Calculated properties

Au1 Ni1 Sn1 (I4/mmm) was studied in GGA-PBEsol, where its calculated bandgap equals 0.00 eV.

ordered Mg₀.₇₅Zn₀.₂₅O (Cmmm) was studied in GW (G0W0 from HSE06), where its calculated bandgap equals 6.49 eV.

Ni1 Pd2 Zn1 (Fm-3m) was studied in LAK, where its calculated bandgap equals 0.00 eV.

Be2 K1 Li1 P2 (P-3m1) was studied in r2SCAN meta-GGA, where its calculated bandgap equals 1.71 eV.

Within WC, Al2 Mo1 Pt1 (P4/mmm) (-1% biaxial strain parallel to (001)) is found to have a calculated bandgap of 0.00 eV.

Within GGA-PBEsol, CsLaIn2I6 (R3) is found to have a calculated bandgap of 1.95 eV.

Within DD-RSH-CAM, Ge1 K2 Se1 Te1 (P2₁/m) is found to have a calculated bandgap of 1.79 eV.

Au1 I2 Tl1 (C2/m) was studied in B1WC, where its calculated bandgap equals 2.24 eV.

Within HSE12, Cl2 F4 Fr1 Ru1 (P-1) (remark: not the ground state) is found to have a calculated bandgap of 2.96 eV.

As1 La2 Nb1 O8 (I-4m2) (+2% biaxial strain parallel to (100)) was studied in GGA-PBEsol, where its calculated bandgap equals 4.08 eV.

Within HSE06 hybrid DFT, Mo2IrSi3 (P4/mmm) (+3% biaxial strain in the (110) plane, other dimensions held) is found to have a calculated bandgap of 0.00 eV.

Within DFT-LDA, Mg3YCu4 (P4/mmm) is found to have a calculated bandgap of 0.00 eV.